Calculated properties

Q: What does HSE06-D3(BJ)//r2SCAN+rVV10 give for the etch step (*O)3Si(OH) + H3PO4(g) → (*O)2Si(OH)(OPO(OH)2) + *OH (H3PO4 breaking the Si-O back bond) on amorphous SiO2 surface bearing 4.1 OH per square nanometer (at the Si that starts bonded to O at 1.59, O at 1.62, O at 1.64 and O at 1.65 Å, whose 1.65 Å bond breaks, 1.45 nm² cell) (remark: not checked against measurements; one patch of a glass that a learned potential made; one site of one small amorphous model; the surface is metastable, as it has a lower form)?
A: The adsorption energy E_ads before reaction (negative = exothermic) is -1.50 eV, the energy change on forming the product from the separated reactants is -1.36 eV and the ΔEr for the best of the sites examined (separated reactants to product) is -1.68 eV.

Task: estimate the RPBE//r2SCAN+rVV10 result for the etch step H2O2(g) → H2O (near the surface, with no covalent bond to it) + O (on the site's own Si and its neighbour Si), with the surface's Si-Si parted (the first reaction of H2O2 near the Si-H end group's bond of (*Si)2(*SiH)SiH) on Si(100)-(2×1) surface with every surface dimer terminated by one H per atom (1.18 nm² cell) (remark: not checked against measurements).
Answer: E_ads before reaction (negative = bound) 0.15 eV and energy of the product relative to the separated reactants -4.52 eV